Calculations on trigonal Li2BaCaAs2 [P-3m1, no. 164] with WC yield a hole mass (harmonic mean over directions) of 0.160 m_e.
With HSE06, we obtain for trigonal SnSi6C [P3m1, no. 156] (under 10 GPa pressure) a volume of 17.4 Å³/atom.
Calculations on tetragonal Hg2SnGeP4 [I-4, no. 82] with r²SCAN yield a volume of 23.9 Å³/atom.
With r²SCAN, we obtain for rhombohedral SnHg2Zn2Te5 [R3m, no. 160] an electron effective mass of 0.08 m_e.
Calculations on triclinic BeAg2SnTe3Se [P1, no. 1] with GGA-PBEsol yield a volume of 27.9 Å³/atom.
With HISS, we obtain for tetragonal ZnIn2GeN4 [I-42m, no. 121] a calculated band gap of 2.45 eV.
With r²SCAN, we obtain for orthorhombic Eu2Ag2Al [Immm, no. 71] a density of states within about 0.2 eV of the Fermi level of 0.885 states/eV per atom, a spin polarisation near the Fermi level of 38.02 %, a shear modulus (Hill average) of 21.22 GPa, a Young's modulus (Hill average) of 55.68 GPa, a largest spin moment on one atom of 6.931 μB and a Poisson's ratio (Hill average) of 0.312.
Calculations on trigonal In3AlN3Sb [P3m1, no. 156] (at the lattice parameters of In3AlN3As) with r²SCAN (remark: without LO-TO splitting) yield a highest zone-center phonon of 752 cm-1.
Calculations on AlB4N5 [I-4m2] with RPA@r²SCAN yield a formation energy of -1.15 eV/atom.
With GGA-PBEsol, we obtain for orthorhombic Hf3TiGe2 [Fmm2, no. 42] a lattice constant a of 5.203 Å, a lattice constant b of 9.069 Å, a lattice constant c of 9.203 Å, a density of 11.14 g/cm³ and a mean distance to the nearest neighbour of 2.709 Å.
With LDA, we obtain for hexagonal Ti2PtAuIn2 [P-6m2, no. 187] a density of states within about 0.2 eV of the Fermi level of 0.779 states/eV per atom.
When unstrained InN (P63mc) is measured, the band gap is 0.69 eV. Calculations on wurtzite InN (-0.8% [11-20] uniaxial strain) with HSE06 yield a calculated band gap of 0.71 eV.
With LDA, we obtain for tetragonal In4PAsSb2 [P-4m2, no. 115] a formation energy of -0.12 eV/atom.
With r²SCAN, we obtain for tetragonal BaMg2AuZn [I4mm, no. 107] a density of states within about 0.2 eV of the Fermi level of 0.665 states/eV per atom, a Drude plasma energy (mean over directions) of 4.997 eV, a Drude plasma energy (in the basal plane) of 5.096 eV, a Drude plasma energy (along c) of 4.794 eV, a resistivity times mean free path, ρλ (mean over directions) of 13.10 10⁻¹⁶ Ω m² and a resistivity times mean free path, ρλ (in the basal plane) of 12.09 10⁻¹⁶ Ω m².
Calculations on trigonal CsIrS2 [P-3m1, no. 164] with r²SCAN (remark: without LO-TO splitting) yield a highest zone-center phonon of 342 cm-1.
Calculations on trigonal LaEr2NC2 [P-3m1, no. 164] with HSE06 yield a calculated band gap of 0.00 eV.
Calculations on SnSiGe2 [Pm] (+1% uniaxial strain along [010]) with r²SCAN yield a lowest optical phonon at the zone centre (negative if imaginary) of 50.53 cm⁻¹.
Calculations on rhombohedral InGa2Al2Sb5 [R3m, no. 160] with GGA-PBEsol yield a lowest optical phonon at the zone centre (negative if imaginary) of 28.70 cm⁻¹, a mean lattice thermal conductivity at 300 K of 12.52 W/(m K), a lattice thermal conductivity across the c axis at 300 K of 14.36 W/(m K), a lattice thermal conductivity along the c axis at 300 K of 8.849 W/(m K) and a mean lattice thermal conductivity at 300 K with a single isotope of each element of 12.67 W/(m K).
With r²SCAN, we obtain for rhombohedral InAl4P4Sb [R3m, no. 160] (+3% [11-20] uniaxial strain) a mean transverse strain of -0.756 %.
With HSE06, we obtain for tetragonal PbSiAs2 [I-42d, no. 122] a calculated band gap of 0.30 eV.
With PET-MAD-S 1.6 (machine-learned potential), we obtain for rhombohedral Al7P3As3Sb [R3m, no. 160] a shear modulus (Hill average) of 39.54 GPa, a Young's modulus (Hill average) of 99.66 GPa, an elastic constant C11 of 127.1 GPa, an elastic constant C12 of 43.13 GPa, an elastic constant C13 of 35.11 GPa and an elastic constant C33 of 142.8 GPa.
With vdW-DF, we obtain for tetragonal CuAgGaAlO4 [I-4, no. 82] a volume of 13.3 Å³/atom.
With OFR2, we obtain for MgLa3Y2 [P4/mmm] a volume of 33.0 Å³/atom.
With r²SCAN, we obtain for tetragonal Ti5Nb3 [P4/mmm, no. 123] a formation energy of 0.08 eV/atom.